Computed values

monoclinic Rb<sub>2</sub>Ba<sub>3</sub>Cu<sub>2</sub>Sb<sub>2</sub>S<sub>10</sub> [C2/m, No. 12], neutral antimony antisite on the sulfur site (next to 1 Cu and 1 S), relative to the pure elements, supercell of 38 atoms / HSE06 (remark: doubtful: it includes the strain energy of another functional's geometry) / energy of formation 1.82 eV
orthorhombic ScCoP [Pnma, No. 62], neutral cobalt vacancy, relative to the pure elements, supercell of 24 atoms / MACE-MPA-0 (machine-learned potential) / energy of formation 1.40 eV
rhombohedral K<sub>3</sub>CuC<sub>4</sub>N<sub>4</sub> [R3c, No. 161], neutral lithium interstitial, relative to the pure elements, supercell of 24 atoms / r²SCAN+rVV10 / energy of formation 0.87 eV
Pd3Cu13 [Amm2], neutral B interstitial, 32-atom cell, Pd-rich / SCAN+rVV10 (remark: doubtful: it includes the strain energy of another functional's geometry) / energy of formation 0.63 eV
tetragonal NbZn<sub>2</sub>Al [P4/mmm, No. 123], neutral nitrogen interstitial, relative to the pure elements, supercell of 32 atoms / PET-OMat-S (machine-learned potential) / energy of formation 0.51 eV
tetragonal Ca<sub>2</sub>PtPd<sub>3</sub>Al<sub>4</sub> [P-4m2, No. 115], neutral platinum antisite on the palladium site (5-fold site), relative to the pure elements, supercell of 30 atoms / PBEsol / energy of formation -0.71 eV
orthorhombic Ge<sub>5</sub>Si<sub>4</sub>C [Imm2, No. 44], neutral silicon antisite on the germanium site (site 2 of 5), relative to the pure elements, supercell of 50 atoms / r²SCAN+SOC (remark: doubtful: it includes the strain energy of another functional's geometry) / energy of formation -0.08 eV
tetragonal NbW<sub>3</sub>Mo<sub>2</sub> [P4/mmm, No. 123], neutral tungsten vacancy (next to 4 Mo and 4 W), relative to the pure elements, supercell of 24 atoms / r²SCAN+D3(BJ)+SOC (remark: doubtful: it includes the strain energy of another functional's geometry) / energy of formation 4.57 eV
Sc5Sb4Se [Immm], neutral Sc interstitial, 30-atom cell, from the pure elements / MS1 (remark: doubtful: it includes the strain energy of another functional's geometry) / energy of formation 3.16 eV
tetragonal WMoPt<sub>2</sub> [P4/mmm, No. 123], neutral molybdenum vacancy, relative to the pure elements, supercell of 32 atoms / PBEsol / energy of formation 1.80 eV
AgSO4 [P-1], neutral O interstitial, 36-atom cell, from the pure elements / SevenNet-0 (machine-learned potential) / energy of formation 1.09 eV
rhombohedral Sc<sub>2</sub>MoAl<sub>3</sub> [R-3m, No. 166], neutral scandium vacancy, relative to the pure elements, supercell of 24 atoms / HSE06 (remark: doubtful: it includes the strain energy of another functional's geometry) / energy of formation 3.35 eV
trigonal YGaGe [P3m1, No. 156], neutral gallium antisite on the germanium site, relative to the pure elements, supercell of 24 atoms / LDA (remark: doubtful: it includes the strain energy of another functional's geometry) / energy of formation -0.07 eV
tetragonal Zr<sub>2</sub>TiNi<sub>9</sub> [P4/mmm, No. 123], neutral zirconium antisite on the nickel site (site 3 of 4), relative to the pure elements, supercell of 48 atoms / r²SCAN+rVV10 / energy of formation 2.34 eV
rhombohedral Ca<sub>2</sub>AuO<sub>2</sub>Br [R-3m, No. 166], neutral hydrogen interstitial, relative to the pure elements, supercell of 24 atoms / PBEsol / energy of formation 0.94 eV
rhombohedral BeCd<sub>2</sub>Zn<sub>5</sub>Te<sub>8</sub> [R3m, No. 160], neutral tellurium vacancy (site 3 of 8), relative to the pure elements, supercell of 48 atoms / PBEsol / energy of formation 2.74 eV